Compound, Space group, Functional, Result, measured
monoclinic zirconium molybdenum tungsten telluride ZrMoW₂Te₈, Pm, rVV10, theoretical density 7.979 g/cc; mean nearest-neighbour distance 2.807 angstrom; a-axis lattice constant 6.622 angstrom; unit-cell parameter b 3.597 angstrom; length of lattice vector c 13.79 angstrom; cell angle beta (conventional cell) 93.24 °, -
trigonal Zr-Al-Ga-Sn compound Zr₁₀AlGaSn₆, P3̄1m, r²SCAN, theoretical density 7.390 g/cc; mean nearest-neighbour distance 2.871 angstrom; a-axis lattice constant 8.703 angstrom; length of lattice vector c 5.896 angstrom; mean interatomic distance between aluminum and its 8 nearest neighbouring atoms 2.805 angstrom; mean interatomic distance between gallium and its 8 nearest neighbouring atoms 2.794 angstrom, -
tetragonal strontium gallium bismuth oxide Sr₆GaBiO₂, P4/mmm, r²SCAN, theoretical density 5.140 g/cc; mean nearest-neighbour distance 2.763 angstrom; a-axis lattice constant 5.128 angstrom; length of lattice vector c 10.28 angstrom; mean interatomic distance between strontium and its 2 nearest neighbouring atoms 2.571 angstrom, -
β-wolfram, -, PBE, theoretical density 18.66 g/cc; mean nearest-neighbour distance 2.613 angstrom; a-axis lattice constant 5.077 angstrom; mean interatomic distance between tungsten and its 12 nearest neighbouring atoms 2.902 angstrom, "density = 19 g/cm³ (β (A15)), a = 5.046 Å (β-W, 298 K)"
rhombohedral NaLi₃Sb₂Nb₂O₁₂, R3, PBE, theoretical density 4.954 g/cc; mean nearest-neighbour distance 2.003 angstrom; a-axis lattice constant 5.296 angstrom; length of lattice vector c 27.54 angstrom; mean interatomic distance between lithium and its 3 nearest neighbouring atoms 2.094 angstrom; mean interatomic distance between sodium and its 3 nearest neighbouring atoms 2.222 angstrom, -
tetragonal strontium zirconium titanium oxide Sr₂ZrTiO₆, I4/m, r²SCAN, theoretical density 5.260 g/cc; mean nearest-neighbour distance 2.111 angstrom; a-axis lattice constant 5.651 angstrom; length of lattice vector c 8.113 angstrom; mean interatomic distance between titanium and its 6 nearest neighbouring atoms 1.968 angstrom; mean interatomic distance between zirconium and its 6 nearest neighbouring atoms 2.085 angstrom, -
orthorhombic hafnium tantalum tungsten carbide Hf₃TaWC₅, Imm2, PBEsol, theoretical density 13.87 g/cc; mean nearest-neighbour distance 2.242 angstrom; a-axis lattice constant 3.196 angstrom; unit-cell parameter b 4.506 angstrom; length of lattice vector c 15.97 angstrom; mean interatomic distance between tantalum and its 6 nearest neighbouring atoms 2.249 angstrom, -
monoclinic aluminum gallium oxide Al₃GaO₆, Cm, PBE, theoretical density 4.125 g/cc; mean nearest-neighbour distance 1.832 angstrom; a-axis lattice constant 12.05 angstrom; unit-cell parameter b 2.966 angstrom; length of lattice vector c 5.730 angstrom; cell angle beta (conventional cell) 104.1 °, -
cubic calcium magnesium fluoride Ca₃MgF₈, Pm3̄m, PBEsol, theoretical density 3.306 g/cc; mean nearest-neighbour distance 2.244 angstrom; a-axis lattice constant 5.301 angstrom; mean interatomic distance between calcium and its 8 nearest neighbouring atoms 2.322 angstrom; mean interatomic distance between magnesium and its 8 nearest neighbouring atoms 2.218 angstrom, -
triclinic SnGeSi₂O₈, P1, PBE, theoretical density 2.944 g/cc; mean nearest-neighbour distance 1.679 angstrom; a-axis lattice constant 5.353 angstrom; unit-cell parameter b 5.574 angstrom; length of lattice vector c 7.327 angstrom; mean interatomic distance between germanium and its 4 nearest neighbouring atoms 1.757 angstrom, -
monoclinic zinc metagermanate, C2/c, PBEsol, theoretical density 5.537 g/cc; mean nearest-neighbour distance 1.807 angstrom; a-axis lattice constant 9.727 angstrom; unit-cell parameter b 9.056 angstrom; length of lattice vector c 5.190 angstrom; cell angle beta (conventional cell) 102.6 °, -
orthorhombic tin titanium oxide SnTiO₄, Pmn2₁, PBE, theoretical density 5.480 g/cc; mean nearest-neighbour distance 2.008 angstrom; a-axis lattice constant 3.104 angstrom; unit-cell parameter b 9.501 angstrom; length of lattice vector c 4.738 angstrom; mean interatomic distance between titanium and its 6 nearest neighbouring atoms 1.994 angstrom, -
tetragonal tantalum niobium boride Ta₂NbB₂, P4/mbm, PBE, theoretical density 12.45 g/cc; mean nearest-neighbour distance 2.240 angstrom; a-axis lattice constant 6.211 angstrom; length of lattice vector c 3.293 angstrom; mean interatomic distance between niobium and its 6 nearest neighbouring atoms 2.626 angstrom; mean interatomic distance between tantalum and its 6 nearest neighbouring atoms 2.474 angstrom, -
orthorhombic Sr₃ZrHfSnO₉, Amm2, PBEsol, theoretical density 6.400 g/cc; mean nearest-neighbour distance 2.204 angstrom; a-axis lattice constant 4.110 angstrom; unit-cell parameter b 5.786 angstrom; length of lattice vector c 17.36 angstrom; mean interatomic distance between tin and its 6 nearest neighbouring atoms 2.040 angstrom, -
cubic barium strontium fluoride BaSr₃F₈, Pm3̄m, PBEsol, theoretical density 4.554 g/cc; mean nearest-neighbour distance 2.524 angstrom; a-axis lattice constant 5.861 angstrom; mean interatomic distance between barium and its 8 nearest neighbouring atoms 2.606 angstrom; mean interatomic distance between strontium and its 8 nearest neighbouring atoms 2.516 angstrom, -
orthorhombic lead iron sulfide PbFe₂S₃, Cmcm, PBEsol, theoretical density 6.564 g/cc; mean nearest-neighbour distance 2.309 angstrom; a-axis lattice constant 7.452 angstrom; unit-cell parameter b 11.02 angstrom; length of lattice vector c 5.114 angstrom; mean interatomic distance between lead and its 18 nearest neighbouring atoms 3.435 angstrom, -